DFT results

In4CuO7 [C2/m]
functional: HSE12s
volume: 13.4 Å³/atom

BiH3 [Ama2]
functional: DFT (LDA)
remark: doubtful: it relaxed to a cell whose proportions differ from the given one's by over 8%
volume: 15.7 Å³/atom

LuHI2 [P6_3/mmc], uniaxially strained by +0.8% along [11-20]
functional: PET-MAD-S 1.6+D3(BJ) (machine-learned potential)
volume: 25.0 Å³/atom

Ru7Co [Fm-3m], -0.8% biaxial strain parallel to (001)
functional: DFT (LDA)
volume: 12.7 Å³/atom

Nb2Mn2FeAl [Cmcm]
functional: DFT (PBEsol)
volume: 13.3 Å³/atom

Ni3Si [Pm-3m]
functional: GFN1-xTB (tight binding)
volume: 12.7 Å³/atom

La2CoIr3B4C2 [P4_2/mcm]
functional: MACE-MPA-0 (machine-learned potential)
volume: 12.8 Å³/atom

Cd2SnPbPAs3 [P1], +3% biaxial strain parallel to (001)
functional: DFT (r2SCAN)
volume: 29.1 Å³/atom